{"compound": "underdense amorphous InGaZnO4 of density 5.53 g/cm³", "system": "O atom (neighbours In at 2.06 Å (which has 6 O), In at 2.12 Å (5 O), In at 2.13 Å (6 O); 3.21 Å from the defect) at an O vacancy (charge +1; the missing O was bonded to 3 In and 1 Ga; nearest metals In at 1.7 Å, Ga at 2.0 Å, In at 2.5 Å, In at 2.5 Å and Zn at 3.3 Å)", "method": "LAK on r²SCAN geometries", "remark": "not checked against measurements; a learned potential made the glass; this form is never the stable one in HSE06", "isotropic ¹⁷O hyperfine coupling [MHz]": -37.8, "principal ¹⁷O hyperfine value (smallest in size) [MHz]": -28.9, "principal ¹⁷O hyperfine value (middle in size) [MHz]": -29.3, "principal ¹⁷O hyperfine value (largest in size) [MHz]": -55.3}
{"compound": "a-InGaO (In:Ga = 2:1)", "system": "O atom (neighbours Ga at 2.02 Å (which has 5 O), In at 2.07 Å (4 O), In at 2.11 Å (5 O); 2.94 Å from the defect) at an O vacancy (charge +1; the missing O was bonded to 4 In; nearest metals In at 2.1 Å, In at 2.2 Å, In at 2.4 Å, In at 2.5 Å and Ga at 3.4 Å)", "method": "LAK on r²SCAN geometries", "remark": "not checked against measurements; a learned potential made the glass; it may ionize in a larger cell; this form is never the stable one in HSE06", "isotropic ¹⁷O hyperfine coupling [MHz]": -62.0, "principal ¹⁷O hyperfine value (smallest in size) [MHz]": -50.6, "principal ¹⁷O hyperfine value (middle in size) [MHz]": -50.9, "principal ¹⁷O hyperfine value (largest in size) [MHz]": -84.5}
{"compound": "In-Ga-Zn oxide (amorphous, 3:2:1 metal atomic ratio)", "system": "O atom (neighbours Ga at 1.84 Å (which has 4 O), In at 2.15 Å (6 O), In at 2.22 Å (4 O); 5.13 Å from the defect) at an O vacancy (charge +1; the missing O was bonded to 1 In, 1 Ga and 1 Zn; nearest metals Zn at 2.1 Å, In at 2.4 Å, Ga at 2.4 Å, Ga at 2.6 Å and Zn at 3.2 Å)", "method": "r²SCAN", "remark": "not checked against measurements; a learned potential made the glass; this form is never the stable one in HSE06", "isotropic ¹⁷O hyperfine coupling [MHz]": -40.6, "principal ¹⁷O hyperfine value (smallest in size) [MHz]": -25.9, "principal ¹⁷O hyperfine value (middle in size) [MHz]": -26.0, "principal ¹⁷O hyperfine value (largest in size) [MHz]": -70.1}
{"compound": "In-Ga-Zn oxide (amorphous, 1:3:2 metal atomic ratio)", "system": "O atom (neighbours Ga at 1.83 Å (which has 4 O), Ga at 1.89 Å (3 O), Ga at 1.91 Å (5 O); 2.71 Å from the defect) at an O vacancy holding one H (charge 0; as H on metal; the missing O was bonded to 3 Ga; nearest metals Ga at 1.7 Å, Ga at 2.0 Å, Ga at 2.1 Å, Ga at 3.4 Å and Ga at 3.6 Å)", "method": "r²SCAN", "remark": "not checked against measurements; a learned potential made the glass; this form is never the stable one in HSE06", "isotropic ¹⁷O hyperfine coupling [MHz]": -39.6, "principal ¹⁷O hyperfine value (smallest in size) [MHz]": -32.1, "principal ¹⁷O hyperfine value (middle in size) [MHz]": -32.4, "principal ¹⁷O hyperfine value (largest in size) [MHz]": -54.2}
{"compound": "In-Ga-Zn oxide (amorphous, 2:1:2 metal atomic ratio)", "system": "O atom (neighbours Zn at 1.96 Å (which has 3 O), In at 2.16 Å (6 O), In at 2.16 Å (5 O), In at 2.31 Å (6 O); 3.15 Å from the defect) at an O vacancy (charge +1; the missing O was bonded to 1 In and 3 Zn; nearest metals Zn at 1.5 Å, Zn at 2.1 Å, In at 2.5 Å, Zn at 3.5 Å and Ga at 3.6 Å)", "method": "LAK on r²SCAN geometries", "remark": "not checked against measurements; a learned potential made the glass; it may ionize in a larger cell; this form is never the stable one in HSE06", "isotropic ¹⁷O hyperfine coupling [MHz]": -29.8, "principal ¹⁷O hyperfine value (smallest in size) [MHz]": -24.4, "principal ¹⁷O hyperfine value (middle in size) [MHz]": -24.5, "principal ¹⁷O hyperfine value (largest in size) [MHz]": -40.6}
{"compound": "In-Ga-Zn oxide (amorphous, 1:2:1 metal atomic ratio)", "system": "O atom (neighbours Zn at 1.97 Å (which has 4 O), Ga at 1.99 Å (3 O), In at 2.11 Å (6 O), In at 2.43 Å (6 O); 3.01 Å from the defect) at an O vacancy (charge +1; the missing O was bonded to 3 Ga; nearest metals Ga at 1.7 Å, Ga at 2.7 Å, Ga at 3.2 Å, Zn at 3.3 Å and Zn at 3.4 Å)", "method": "r²SCAN", "remark": "not checked against measurements; a learned potential made the glass; this form is never the stable one in HSE06", "isotropic ¹⁷O hyperfine coupling [MHz]": -92.0, "principal ¹⁷O hyperfine value (smallest in size) [MHz]": -83.0, "principal ¹⁷O hyperfine value (middle in size) [MHz]": -84.0, "principal ¹⁷O hyperfine value (largest in size) [MHz]": -109}
{"compound": "In-Ga-Zn oxide (amorphous, 4:2:3 metal atomic ratio)", "system": "O atom (neighbours Ga at 1.82 Å (which has 3 O), Zn at 1.98 Å (4 O), In at 2.11 Å (5 O); 3.37 Å from the defect) at an O vacancy (charge +1; the missing O was bonded to 1 In, 1 Ga and 1 Zn; nearest metals Ga at 1.9 Å, Zn at 2.3 Å, In at 2.6 Å, Zn at 3.0 Å and In at 3.5 Å)", "method": "r²SCAN", "remark": "not checked against measurements; a learned potential made the glass; it may ionize in a larger cell; this form is never the stable one in HSE06", "isotropic ¹⁷O hyperfine coupling [MHz]": -45.1, "principal ¹⁷O hyperfine value (smallest in size) [MHz]": -33.6, "principal ¹⁷O hyperfine value (middle in size) [MHz]": -33.8, "principal ¹⁷O hyperfine value (largest in size) [MHz]": -68.0}
{"compound": "a-GaZnO (Ga:Zn = 2:1)", "system": "O atom (neighbours Ga at 1.80 Å (which has 4 O), Zn at 1.92 Å (4 O), Zn at 1.97 Å (5 O); H at 2.25 Å; 2.24 Å from the defect) at an O vacancy holding two H (charge +1; as two H on metals; the missing O was bonded to 2 Ga and 2 Zn; nearest metals Ga at 2.2 Å, Zn at 2.4 Å, Ga at 2.4 Å, Zn at 2.6 Å and Ga at 3.6 Å)", "method": "HSE06 on r²SCAN geometries", "remark": "a learned potential made the glass; this form is never the stable one in HSE06", "isotropic ¹⁷O hyperfine coupling [MHz]": -39.6, "principal ¹⁷O hyperfine value (smallest in size) [MHz]": -20.8, "principal ¹⁷O hyperfine value (middle in size) [MHz]": -20.9, "principal ¹⁷O hyperfine value (largest in size) [MHz]": -77.0}
{"compound": "a-InZnO (In:Zn = 1:2)", "system": "O atom (neighbours Zn at 1.91 Å (which has 4 O), Zn at 2.00 Å (4 O), In at 2.15 Å (5 O), In at 2.27 Å (4 O); 2.49 Å from the defect) at an O vacancy holding one H (charge 0; as H on metal; the missing O was bonded to 1 In and 3 Zn; nearest metals In at 1.9 Å, Zn at 1.9 Å, In at 2.4 Å, In at 2.6 Å and Zn at 3.2 Å)", "method": "r²SCAN", "remark": "not checked against measurements; a learned potential made the glass; it may ionize in a larger cell; this form is never the stable one in HSE06", "isotropic ¹⁷O hyperfine coupling [MHz]": -63.3, "principal ¹⁷O hyperfine value (smallest in size) [MHz]": -49.8, "principal ¹⁷O hyperfine value (middle in size) [MHz]": -50.1, "principal ¹⁷O hyperfine value (largest in size) [MHz]": -90.1}
{"compound": "In-Ga-Zn oxide (amorphous, 1:3:6 metal atomic ratio)", "system": "O atom (neighbours Ga at 1.85 Å (which has 4 O), Ga at 1.87 Å (4 O), Zn at 2.02 Å (5 O); 2.61 Å from the defect) at interstitial H (charge 0; as H on metal; nearest metals Zn at 1.8 Å, Ga at 2.8 Å, Zn at 2.9 Å, Zn at 3.0 Å and Zn at 3.2 Å)", "method": "HSE06 on r²SCAN geometries", "remark": "a learned potential made the glass; the structure isn't a minimum in HSE06; this form is never the stable one in HSE06", "isotropic ¹⁷O hyperfine coupling [MHz]": -27.1, "principal ¹⁷O hyperfine value (smallest in size) [MHz]": -18.9, "principal ¹⁷O hyperfine value (middle in size) [MHz]": -19.0, "principal ¹⁷O hyperfine value (largest in size) [MHz]": -43.5}
{"compound": "amorphous In-Ga-Zn oxide (In:Ga:Zn = 2:1:1)", "system": "O atom (neighbours Ga at 1.92 Å (which has 5 O), In at 2.22 Å (6 O), In at 2.32 Å (6 O), In at 2.39 Å (5 O); 2.55 Å from the defect) at interstitial H (charge 0; as H on metal; nearest metals Ga at 1.9 Å, Zn at 2.6 Å, Ga at 2.7 Å, Ga at 2.8 Å and In at 2.9 Å)", "method": "HSE06 on r²SCAN geometries", "remark": "a learned potential made the glass; this form is never the stable one in HSE06", "isotropic ¹⁷O hyperfine coupling [MHz]": -8.3, "principal ¹⁷O hyperfine value (smallest in size) [MHz]": -2.3, "principal ¹⁷O hyperfine value (middle in size) [MHz]": -2.5, "principal ¹⁷O hyperfine value (largest in size) [MHz]": -20.0}
{"compound": "amorphous In-Ga oxide (In:Ga = 1:2)", "system": "O atom (neighbours Ga at 1.84 Å (which has 4 O), Ga at 1.85 Å (4 O), In at 2.20 Å (4 O); 3.03 Å from the defect) at an O vacancy (charge +1; the missing O was bonded to 1 In and 2 Ga; nearest metals Ga at 1.7 Å, In at 2.1 Å, Ga at 2.5 Å, In at 3.1 Å and Ga at 3.6 Å)", "method": "HSE06 on r²SCAN geometries", "remark": "not checked against measurements; a learned potential made the glass; this form is never the stable one in HSE06", "isotropic ¹⁷O hyperfine coupling [MHz]": -81.0, "principal ¹⁷O hyperfine value (smallest in size) [MHz]": -67.0, "principal ¹⁷O hyperfine value (middle in size) [MHz]": -68.0, "principal ¹⁷O hyperfine value (largest in size) [MHz]": -107}
{"compound": "In-Ga-Zn oxide (amorphous, 3:1:2 metal atomic ratio)", "system": "O atom (neighbours Zn at 2.06 Å (which has 4 O), In at 2.09 Å (6 O), In at 2.12 Å (5 O); 2.38 Å from the defect) at interstitial H (charge 0; as H on metal; nearest metals Zn at 1.7 Å, Zn at 1.9 Å, Zn at 2.7 Å, In at 3.0 Å and Zn at 3.1 Å)", "method": "LAK on r²SCAN geometries", "remark": "a learned potential made the glass; the structure isn't a minimum in HSE06; this form is never the stable one in HSE06", "isotropic ¹⁷O hyperfine coupling [MHz]": -61.0, "principal ¹⁷O hyperfine value (smallest in size) [MHz]": -40.0, "principal ¹⁷O hyperfine value (middle in size) [MHz]": -40.0, "principal ¹⁷O hyperfine value (largest in size) [MHz]": -102}
{"compound": "amorphous Ga-Zn oxide (Ga:Zn = 1:1)", "system": "O atom (neighbours Ga at 1.86 Å (which has 4 O), Ga at 1.91 Å (4 O), Zn at 1.97 Å (3 O); 2.43 Å from the defect) at an O vacancy (charge +1; the missing O was bonded to 1 Ga and 3 Zn; nearest metals Zn at 1.9 Å, Zn at 1.9 Å, Ga at 2.0 Å, Zn at 2.1 Å and Zn at 3.7 Å)", "method": "LAK on r²SCAN geometries", "remark": "not checked against measurements; a learned potential made the glass; this form is never the stable one in HSE06", "isotropic ¹⁷O hyperfine coupling [MHz]": -85.0, "principal ¹⁷O hyperfine value (smallest in size) [MHz]": -76.0, "principal ¹⁷O hyperfine value (middle in size) [MHz]": -77.0, "principal ¹⁷O hyperfine value (largest in size) [MHz]": -103}
{"compound": "amorphous In-Ga-Zn oxide (In:Ga:Zn = 2:1:3)", "system": "O atom (neighbours Zn at 1.93 Å (which has 4 O), Ga at 1.96 Å (6 O), In at 2.16 Å (4 O), Ga at 2.24 Å (5 O); 4.01 Å from the defect) at an O vacancy holding one H (charge 0; as H on metal; the missing O was bonded to 2 In, 1 Ga and 1 Zn; nearest metals Zn at 2.1 Å, In at 2.2 Å, In at 2.2 Å, Ga at 2.2 Å and Zn at 3.4 Å)", "method": "HSE06 on r²SCAN geometries", "remark": "not checked against measurements; a learned potential made the glass; this form is never the stable one in HSE06", "isotropic ¹⁷O hyperfine coupling [MHz]": -25.0, "principal ¹⁷O hyperfine value (smallest in size) [MHz]": -8.4, "principal ¹⁷O hyperfine value (middle in size) [MHz]": -8.5, "principal ¹⁷O hyperfine value (largest in size) [MHz]": -58.2}
{"compound": "amorphous Ga2O3", "system": "O atom (neighbours Ga at 1.90 Å (which has 5 O), Ga at 1.91 Å (5 O), Ga at 1.92 Å (4 O), Ga at 2.35 Å (6 O); 2.89 Å from the defect) at an O vacancy (charge +1; the missing O was bonded to 3 Ga; nearest metals Ga at 1.7 Å, Ga at 1.9 Å, Ga at 2.0 Å, Ga at 3.1 Å and Ga at 3.4 Å)", "method": "HSE06 on r²SCAN geometries", "remark": "not checked against measurements; a learned potential made the glass; this form is never the stable one in HSE06", "isotropic ¹⁷O hyperfine coupling [MHz]": -42.5, "principal ¹⁷O hyperfine value (smallest in size) [MHz]": -32.7, "principal ¹⁷O hyperfine value (middle in size) [MHz]": -32.8, "principal ¹⁷O hyperfine value (largest in size) [MHz]": -62.0}